Simulation summary

Co2La9Sn3 (P-3m1, No. 164)
functional: SG4
density of states within about 0.4 eV of the Fermi energy: 0.898 states/eV per atom

CoCuPtTi (Pmmm, No. 47)
functional: vdW-DF3-opt2
density of states within about 0.4 eV of the Fermi energy: 0.433 states/eV per atom

Bi2Sc3Se (C2/m, No. 12), S_Se, 1 in every 6 substituted
functional: r2SCAN+SOC
density of states within about 0.4 eV of the Fermi energy: 0.456 states/eV per atom

Hf4IrZn3 (Pmmm, No. 47), neutral Ir_Hf (next to 8 Zn), simulation box of 32 atoms
functional: HSE06
density of states within about 0.4 eV of the Fermi energy: 0.465 states/eV per atom

CNS2Y4 (P-3m1, No. 164), neutral V_N, simulation box of 32 atoms
functional: MN15-L
density of states within about 0.4 eV of the Fermi energy: 0.281 states/eV per atom

Au3Ga4La2Zn (P-4m2, No. 115), Al_Ga (site 1 of 3), 1 in every 16 substituted
functional: r2SCAN
density of states within about 0.4 eV of the Fermi energy: 0.421 states/eV per atom

As2Au5Sn (Immm, No. 71)
functional: HSE06
density of states within about 0.4 eV of the Fermi energy: 0.295 states/eV per atom

CZn (P-3m1, No. 164)
functional: r2SCAN+D3(BJ)
remark: doubtful
density of states within about 0.4 eV of the Fermi energy: 0.177 states/eV per atom

Ca8PSb5 (I-4, No. 82), neutral V_Sb (site 1 of 2), simulation box of 28 atoms
functional: r2SCAN
density of states within about 0.4 eV of the Fermi energy: 0.331 states/eV per atom

Ag6BiMg (P-6m2, No. 187), Cd_Ag (site 2 of 2), 1 in every 18 substituted
functional: r2SCAN-L
density of states within about 0.4 eV of the Fermi energy: 0.329 states/eV per atom

P2Pd7SnTe2 (I4/mmm, No. 139), S_P, 25% S substitution
functional: r2SCAN+SOC
density of states within about 0.4 eV of the Fermi energy: 0.418 states/eV per atom

Ba3ScSn2O9 (P-3m1), Ge substituting for Sn, 1 in 6
functional: r2SCAN+D3(BJ)-ATM
density of states within about 0.4 eV of the Fermi energy: 0.591 states/eV per atom

C5Si4W (R3m, No. 160), P_C (site 1 of 5), 20% P substitution
functional: r2SCAN+rVV10
remark: doubtful: the average over energy may be far from the value at the Fermi level itself, and can even change the other way
density of states within about 0.4 eV of the Fermi energy: 0.174 states/eV per atom

Ir5Nb2V (Amm2, No. 38)
functional: revTPSS
density of states within about 0.4 eV of the Fermi energy: 0.726 states/eV per atom
spin polarization P close to the Fermi level: 6.67 %
max. atomic spin moment ms: 0.771 μB

α-OSn (P4/nmm, No. 129)
functional: OFR2
density of states within about 0.4 eV of the Fermi energy: 0.051 states/eV per atom

Al5Co2 (P6_3/mmc, No. 194), Ag_Co (12-fold site), 1 in every 8 substituted
functional: OFR2
density of states within about 0.4 eV of the Fermi energy: 0.297 states/eV per atom

η-carbide-type Cu2OTi4, Ag_Cu, 1 in every 8 substituted
functional: optPBE-vdW
density of states within about 0.4 eV of the Fermi energy: 0.908 states/eV per atom
spin polarization P close to the Fermi level: -3.22 %
total spin magnetic moment of the cell: 1.772 μB
max. atomic spin moment ms: 0.174 μB

NbO9Sr3Ti2 (P-3m1, No. 164)
functional: r2SCAN+D3(BJ)-ATM
density of states within about 0.4 eV of the Fermi energy: 0.192 states/eV per atom

Cu2GeS3 (Imm2), Na substituting for Cu, 25% Na
functional: PBEsol+D3(BJ)
density of states within about 0.4 eV of the Fermi energy: 0.135 states/eV per atom

ScTe (P6_3/mmc, No. 194), W_Sc, 25% W substitution
functional: r2SCAN
density of states within about 0.4 eV of the Fermi energy: 0.625 states/eV per atom

Au3BaSi (C2/m, No. 12), neutral V_Au (8-fold site), simulation box of 30 atoms
functional: r2SCAN
density of states within about 0.4 eV of the Fermi energy: 0.350 states/eV per atom

Al2Ga2LaY (P-3m1, No. 164), neutral La_i, simulation box of 24 atoms
functional: PBEsol
density of states within about 0.4 eV of the Fermi energy: 0.439 states/eV per atom

BeLi2Sn (F-43m, No. 216)
functional: TM
density of states within about 0.4 eV of the Fermi energy: 0.059 states/eV per atom

Co7Pt2TaTi2 (P2/m, No. 10)
functional: PBEsol
remark: doubtful: it relaxed to a cell whose proportions differ from the given one's by over 8%
density of states within about 0.4 eV of the Fermi energy: 1.036 states/eV per atom

Au3In (Pm-3m, No. 221), neutral N_i, simulation box of 32 atoms
functional: HSE06
density of states within about 0.4 eV of the Fermi energy: 0.284 states/eV per atom

HfN5Nb4 (I4/m, No. 87), C_N (next to 2 Hf and 4 Nb), 1 in every 20 substituted
functional: HSE06
density of states within about 0.4 eV of the Fermi energy: 0.247 states/eV per atom

La4Mg3 (Cmmm, No. 65), neutral V_Mg (site 2 of 2), simulation box of 28 atoms
functional: HSE12s
density of states within about 0.4 eV of the Fermi energy: 1.211 states/eV per atom

Hf4InMgN2 (P-6m2, No. 187), neutral Hf_In, simulation box of 32 atoms
functional: LDA
density of states within about 0.4 eV of the Fermi energy: 0.544 states/eV per atom

CaSnZn (F-43m, No. 216), neutral Ca_Sn, simulation box of 24 atoms
functional: PBEsol
density of states within about 0.4 eV of the Fermi energy: 0.298 states/eV per atom

FeCo4 (P-6m2), Pd substituting for Co (site 1 of 5), 4.17% Pd
functional: optPBE-vdW
density of states within about 0.4 eV of the Fermi energy: 1.311 states/eV per atom
spin polarization P close to the Fermi level: -22.73 %
total spin magnetic moment of the cell: 48.51 μB
max. atomic spin moment ms: 2.183 μB

BiCCaLa2 (P4/mmm, No. 123), B_C, 25% B substitution
functional: optB86b-vdW
density of states within about 0.4 eV of the Fermi energy: 0.578 states/eV per atom

Sr2Ag3AlSn4 (C222), Eu substituting for Sr, 1 in 6
functional: r2SCAN
density of states within about 0.4 eV of the Fermi energy: 0.422 states/eV per atom
spin polarization P close to the Fermi level: 43.76 %
total spin magnetic moment of the cell: 6.926 μB
max. atomic spin moment ms: 6.536 μB